{"formula": "Al3Sc", "sg": "Pm-3m", "case": "interstitial F, another low site, F next to 2 Al, 1.48 Å from the nearest ideal Al site", "xc": "r2SCAN", "net Bader charge of fluorine [e]": -1.07, "volume of the F atom's Bader basin [Å³]": 10.4}
{"formula": "the reaction cyclo[C(CH3)N(CH3)SiHN(CH3)]* → SiHN(C(CH3)(NCH3))(CH3)* on Ir(111)", "xc": "RPBE//rev-vdW-DF2", "remark": "not checked against measurements", "reaction energy for separately adsorbed reactants and products [eV]": -0.13}
{"formula": "SiH₃ on α-quartz SiO₂(0001) with 9.7 geminal silanols per nm²", "case": "adsorbed as the whole molecule, 0.70 per square nanometre", "xc": "r2SCAN+rVV10", "deformation energy of the surface [eV]": 0.00, "deformation energy of the adsorbate [eV]": 0.00, "adsorbate-surface interaction energy relative to the deformed fragments [eV]": -0.20, "change in nonlocal dispersion energy on adsorption [eV]": -0.12, "zero-point energy change upon adsorption (ΔZPE) [eV]": 0.03, "harmonic wavenumber of the highest-frequency adsorbate mode [cm-1]": 2243}
{"formula": "(1̄11)-oriented monoclinic HfO₂ after surface hydroxylation (2.3 × 10¹⁴ terminal and 2.3 × 10¹⁴ bridging OH groups/cm²)", "case": "surface Hf atom (bonded to 6 O, and to Cl of the adsorbate; 1.6 Å below the adsorbate-free surface's top heavy atom; one of 2 alike) beside the adsorbed product of the step O-H* + SiCl4 → O-SiCl3* + HCl, at a coverage of 0.76/nm²", "xc": "HSE06 ΔSCF on r2SCAN+rVV10 geometries", "remark": "its lab check passed, but had no case like this; its calibration, in a metal, may not carry over; the product may have lower forms; less sure for a transition metal in a compound", "binding energy Eb of the hafnium 4f7/2 level with respect to the vacuum level of the surface without adsorbates (calibrated to one measured line) [eV]": 21.58}
{"formula": "TiO₂ (rutile)", "case": "C2/c structure, (111) layer retaining 50% of its full misfit strain on WO₂", "xc": "HSE06 on r2SCAN+rVV10 geometries", "remark": "not checked against measurements", "calculated E_gap [eV]": 3.5}
{"formula": "the reaction HCOOH* → COOH* + H* on Mo(110) precovered with 2.7 CH2CHCH2 per nm²", "case": "1.12 nm² cell", "xc": "RPBE//rev-vdW-DF2", "remark": "not checked against measurements", "reaction energy for separately adsorbed reactants and products [eV]": -0.83}
{"formula": "gas-phase dissociative electron attachment e⁻ + InMe2(OH2) → InMe2⁻ + H2O", "xc": "B2GP-PLYP-D3(BJ)//ωB97X-D3(BJ)", "remark": "not checked against measurements", "thermodynamic threshold energy at 0 K [eV]": -0.96}
{"formula": "clean Si-Co-Si trilayer-terminated CoSi₂(111)", "case": "surface Si atom (bonded to 3 Co and 3 Si, and to Co of the adsorbate; 0.1 Å above the adsorbate-free surface's top heavy atom) beside intact adsorbed CoCp(CO)2, at a coverage of 0.91/nm²", "xc": "RPBE ΔSCF on r2SCAN+rVV10 geometries", "remark": "its lab check passed, but had no case like this; partly dissociated, with a bond stretched by over 18%", "Si 2p3/2 binding energy (referenced to the Fermi level, calibrated to one measured line) [eV]": 99.18, "Si 2p3/2 binding energy shift relative to the substrate peak [eV]": -0.32}
{"formula": "pristine RuAl(110)", "case": "Ru atom (bonded to 6 C, and to 2 Al and 2 Ru of the surface) of intact adsorbed (2,4-dimethylpentadienyl)(ethylcyclopentadienyl)ruthenium, at a coverage of 1.00/nm²", "xc": "r2SCAN ΔSCF on r2SCAN+rVV10 geometries", "remark": "its lab check passed, but had no case like this; partly dissociated, with a bond stretched by over 18%; its calibration, in a metal, may not carry over; less sure for a transition metal in a compound", "Ru 3d5/2 binding energy (referenced to the Fermi level, calibrated to one measured line) [eV]": 279.54}
{"formula": "the reaction AlH3Cl* → AlH3* + Cl* on Al-terminated Al3Ti(110)", "xc": "rev-vdW-DF2", "remark": "this method missed its lab check", "transition-state energy relative to the adsorbed reactant [eV]": 0.35}
{"formula": "I2 adsorbate on the Ni/Si-terminated NiSi(111) facet", "xc": "detailed balance with unit sticking on RPBE//rev-vdW-DF2", "remark": "the same calculation in rev-vdW-DF2 missed its lab check on binding energies; some starts fell apart, so it may be short-lived", "log₁₀ of the desorption rate coefficient in s⁻¹ at 200 °C": 10.5, "log₁₀ of the desorption rate coefficient in s⁻¹ at 300 °C": 11.3, "log₁₀ of the desorption rate coefficient in s⁻¹ at 400 °C": 11.8}
{"formula": "amorphous InGaZnO₄ quenched at 270 K/ps", "case": "Ga atom (bonded to 4 O at 1.82 to 1.89 Å) (the 2nd highest in coupling of 3 such), quenched structure 6, no defects", "xc": "r2SCAN with semicore states", "remark": "such values missed their lab check; a learned potential made the glass", "⁷¹Ga quadrupolar coupling constant C_Q [MHz]": 20.2}
{"formula": "tetragonal germania", "case": "Ge vacancy defect, charge -1, spin 1/2, about Cs symmetry, nucleus: Ge with 6 O at 1.73 to 2.03 Å, 2.86 Å from the atom with the most spin", "xc": "r2SCAN on HSE06 geometries", "remark": "the state is in doubt; the isotropic part lacks core polarization", "isotropic hyperfine coupling A_iso of the ⁷³Ge nucleus [MHz]": 4.91, "anisotropic ⁷³Ge hyperfine coupling constant b (A∥ = a + 2b) [MHz]": 0.16}
{"formula": "tetragonal (P42/nmc) ZrO2 with La on 18.8% of the cation sites and compensating vacancies on 4.69% of the O sites", "case": "stress-free, one quasi-random Zr26La6O61 cell", "xc": "HSE06 on r2SCAN+rVV10 geometries", "remark": "the same calculation in r2SCAN+rVV10 missed its lab check; the tetragonal cell is distorted, and is tetragonal only on average; nearer to cubic than to tetragonal", "ΔE relative to the monoclinic phase [meV per formula unit]": -77.0}
{"formula": "cubic CoSi (cobalt monosilicide)", "sg": "P2₁3, No. 198", "case": "C diffusing interstitially", "xc": "r2SCAN", "remark": "not checked against measurements", "migration barrier for 3D diffusion without ZPE correction [eV]": 0.63, "ZPE-corrected migration barrier for 3D diffusion [eV]": 0.60}
{"formula": "CH₃CH₂CH₂* → CH₃CH₂CH* + H* on Pt(111)", "xc": "rev-vdW-DF2", "dTS(C-H), breaking bond [Å]": 1.50, "ν‡ (magnitude of the imaginary frequency, fixed slab) [cm-1]": 692, "total net Bader charge of the adsorbed species in the TS geometry [e]": 0.10, "zero-point energy correction to the forward activation energy [eV]": -0.12}